First-principles data

| Crystal | Symmetry | Method | Reflectance (450 nm) [%] | Reflectance (550 nm) [%] | Reflectance (633 nm) [%] | Reflectance (650 nm) [%] |
|---|---|---|---|---|---|---|
| SnZn$_{8}$Au$_{6}$ | R-3, No. 148 | DFT-r2SCAN | 67 | 65 | 69 | 70 |
| SnRuSc$_{2}$ | P4/mmm, No. 123 | DFT-r2SCAN | 49 | 51 | 57 | 58 |
| GeNbTe | P4/nmm, No. 129 | r2SCAN+rVV10 | 46 | 44 | 41 | 40 |
| GaHf$_{5}$Sb$_{3}$ | P6$_{3}$/mcm, No. 193 | DFT-r2SCAN | 46 | 54 | 56 | 57 |
| MnSbF$_{2}$ | R-3m, No. 166 | r2SCAN+U+rVV10 | 58 | 53 | 36 | 59 |
| Ag$_{3}$ScLa$_{2}$ | P4/mmm, No. 123 | DFT-r2SCAN | 51 | 47 | 53 | 55 |
| Ga$_{5}$AuCa | P4/mmm, No. 123 | DFT-r2SCAN | 69 | 71 | 70 | 70 |
| ZnZr$_{2}$ | I4/mcm, No. 140 | DFT-r2SCAN | 58 | 60 | 62 | 63 |